First-principles data

Calculations on C [Fd-3m] (in compression along [100], other stresses relaxed) with r2SCAN meta-GGA yield a compressive Cauchy stress at a compressive strain of 12% of 136.8 GPa, a compressive Cauchy stress at a compressive strain of 14% of 159.2 GPa, a compressive Cauchy stress at a compressive strain of 16% of 179.4 GPa, a compressive Cauchy stress at a compressive strain of 18% of 195.7 GPa, a compressive Cauchy stress at a compressive strain of 20% of 209.3 GPa and a compressive Cauchy stress at a compressive strain of 22% of 220.3 GPa.